According to r²SCAN, ScAu2Al in Fm-3m (partner: Cu(111), face: (1 1 0)) has a work of adhesion at the interface with Cu(111) calculated with the r2SCAN functional of 2.31 J m-2, a wetting ratio W$_{ad}$/2γ with Cu(111) (r²SCAN) of 0.736 and an interfacial energy with Cu(111) (r2SCAN) of 0.46 J m-2.